DFT results

Crystal, Symmetry, System, Functional, Result
Y3ScAl4, "P4/mmm, #123", "(110) surface, 7.4 Å film", DFT-HSE06, electronic density of states near the Fermi level (within about 0.2 eV) 0.661 states/eV per atom
SnGeSi14, "I-4m2, #119", "neutral Si vacancy (next to 4 Si), 32-atom cell, from the pure elements", DFT-PBEsol, formation energy 3.19 eV